| compound | space group | case | functional | remark | ΔE_sub [eV] |
|---|---|---|---|---|---|
| AuGeAs2 | I-42d | Ag substituting for Au, 1 in 8 | DFT-PBEsol | - | 0.27 |
| NiCoZr2Sb2 | Fdd2 | Fe replacing Co (Fe_Co), 1 out of 4 | PET-OMat-S (machine-learned potential) | - | 0.02 |
| chalcopyrite CuAlS2 | I-42d | Sb substituting for Cu, 1 in 10 | r2SCAN+D3(BJ)-ATM | - | 3.47 |
| CdCu2GeSe3Te | Cm | S replacing Te (S_Te), 1 out of 4 | DFT (LDA) | doubtful: it includes the strain energy of another functional's geometry | -0.78 |
| L12 TiAl3 | Pm-3m | Mg substituting for Ti, 1 in 8 | hybrid DFT (HSE06) | - | 1.84 |
| Pd3Au12In | P4/mmm | Fe substituting for Pd (site 1 of 2), 1 in 6 | DFT (r2SCAN) | - | 0.95 |
| MgLa2Zn3Al4 | C222 | Ga substituting for Al (site 1 of 3), 1 in 12 | r2SCAN+SOC | doubtful: it includes the strain energy of another functional's geometry | -0.08 |
| Cd4Zn2S5Se | P3m1 | Sb substituting for Cd (site 1 of 4), 1 in 12 | PET-OMat-S+D3(BJ) (machine-learned potential) | - | 1.97 |
| In2FeTi6 | P-62m | Zr replacing Ti (Zr_Ti) (13-fold site), 1 out of 18 | DFT-PBEsol | - | 0.00 |
| SnIn3Zn4Ba2 | P-4m2 | Al replacing Zn (Al_Zn) (site 2 of 3), 1 out of 16 | r2SCAN+SOC | - | -0.04 |
| Y4SiGeTe2 | P2/m | As replacing Te (As_Te) (site 1 of 2), 1 out of 8 | DFT (LDA) | doubtful: it includes the strain energy of another functional's geometry | 0.58 |
| Pd3RuSc4 | P4/mmm | Ir replacing Ru (Ir_Ru), 1 out of 4 | DFT (r2SCAN) | - | -0.92 |
| AgLa5Mg4 | P4/mmm | In replacing Ag (In_Ag), 1 out of 4 | r2SCAN+D3(BJ)-ATM | doubtful: it includes the strain energy of another functional's geometry | -0.72 |
| Al7P4As3 | C2 | Se substituting for P (site 2 of 2), 1 in 8 | DFT (LDA) | doubtful: it includes the strain energy of another functional's geometry | 0.53 |
| BiYO2I2 | - | Te replacing I (Te_I) (next to 1 Bi, 4 I, 4 O and 4 Y) in a sheet, 1 out of 8 | rMS-RPBEl | doubtful: it includes the strain energy of another functional's geometry | 1.83 |
| GaB2P3 | P3m1 | Zn replacing Ga (Zn_Ga) (site 1 of 2), 1 out of 8 | DFT (LDA) | doubtful: it includes the strain energy of another functional's geometry | -0.43 |